Calculations on the initial uptake of bis(ethylcyclopentadienyl)ruthenium after the inhibitor hexamethyldisilazane (100 Pa; a layer with a one-molecule gap in each cell wherever it stays, which leaves SiOCH with none) on bare Cu(111) surface versus a methylated amorphous SiO$_2$ surface used to model SiOCH, with 2.8 Si-CH$_3$ and 1.4 OH per nm² (P$_{prec}$ = 10 Pa) with transition-state theory on rev-vdW-DF2//r²SCAN+rVV10 (no better than guessing on published processes) (remark: this method missed its lab check on sticking probabilities; first steps on ideal surfaces, not a film's selectivity; one patch of a glass that a learned potential made; the limits are for a further step that takes 1 s or no time; the slab may have a lower form; this approach missed its lab check on selectivity; uptake on Cu(111) may be too high; uptake on SiOCH may be too high) yield a lower limit of log10 of the uptake rate on Cu(111) over that on SiOCH (150 °C) of 12.1, a lower limit of log10 of the uptake rate on Cu(111) over that on SiOCH (250 °C) of 11.2, a lower limit of log10 of the uptake rate on Cu(111) over that on SiOCH (350 °C) of 8.9, a upper limit of log10 of the uptake rate on Cu(111) over that on SiOCH (150 °C) of 17.2, a upper limit of log10 of the uptake rate on Cu(111) over that on SiOCH (250 °C) of 13.0 and a upper limit of log10 of the uptake rate on Cu(111) over that on SiOCH (350 °C) of 10.4.